Calculations on neutral C in an interstitial position (C_{i}) in delta-hafnium mononitride (32-atom cell, N-rich) with r2SCAN meta-GGA (remark: doubtful) yield an E_f of 4.0 eV.
With DFT (PBEsol), we obtain for a neutral vacant Ti site (VTi) in TiHfCN (P4/mmm) (32-atom cell, from the pure elements) an E_f of 4.9 eV.